Formula; Space group; System; Functional; Remark; Result
B2 TiRh; Pm-3m; -; optPBE-vdW; -; "density of states within about 0.2 eV of the Fermi level 1.481 states/eV per atom; mean Fermi velocity 3.355 10⁵ m/s"
Sn2YIn; P4/mmm; -; vdW-DF; -; volume 27.7 Å³/atom
In2BaS2Se2; Cccm; -; GGA-PBEsol; -; bulk modulus 31 GPa
AgPtIn2; P4/mmm; -; GGA-PBEsol; -; "resistivity times mean free path, ρλ (mean over directions) 12.00 10⁻¹⁶ Ω m²; resistivity times mean free path, ρλ (in the basal plane) 12.60 10⁻¹⁶ Ω m²; resistivity times mean free path, ρλ (along c) 10.96 10⁻¹⁶ Ω m²; Poisson's ratio (Hill average) 0.433"
Sc2LiCuO4; R-3m; 2 + 2 superlattice; HSE06 hybrid DFT; -; energy of formation -2.80 eV/atom
Al6PdY2; P-3m1; -; GGA-PBEsol; -; bulk modulus 91 GPa
TaGeSi; P4/mmm; -; LAK; -; density of states within about 0.2 eV of the Fermi level 0.248 states/eV per atom
ZnLiCsS2; I-4m2; -; PBEsol+D3(BJ); -; highest zone-centre vibration of the computed cell 468.0 cm⁻¹
ZnSr2Te2F2; P-4m2; +2.4% biaxial strain in the (100) plane; TM; doubtful: the cell may not be fully relaxed; energy relative to the unstrained cell 8.941 meV/atom
Zn3Cu2Rh; P4/mmm; -; r2SCAN meta-GGA; -; volume 12.8 Å³/atom
AlInScN3; P3m1; -; PET-OMAD-S (machine-learned potential); -; "shear modulus (Hill average) 119.5 GPa; Young's modulus (Hill average) 301.2 GPa; elastic constant C11 388.1 GPa; elastic constant C12 135.9 GPa; elastic constant C13 101.8 GPa; elastic constant C33 429.7 GPa"
SnAgCa2; Fm-3m; -; r2SCAN meta-GGA; -; "density 4.787 g/cm³; mean distance to the nearest neighbour 3.257 Å; lattice constant a 7.522 Å; mean distance from the Ca site to its 8 nearest neighbours 3.257 Å"
TiRu3C2N2; I4/mmm; -; HSE12s; -; density of states within about 0.2 eV of the Fermi level 0.536 states/eV per atom
Co3IrHf2; R-3m; -; r2SCAN meta-GGA; -; "density of states within about 0.2 eV of the Fermi level 0.668 states/eV per atom; spin polarisation near the Fermi level -40.47 %; largest spin moment on one atom 1.635 μB"
Mo5W2Ta; I4/mmm; -; HISS; -; density of states within about 0.2 eV of the Fermi level 0.371 states/eV per atom
GaNiTi; P-62m; -; GGA-PBEsol; without LO-TO splitting; top optical phonon 273 cm-1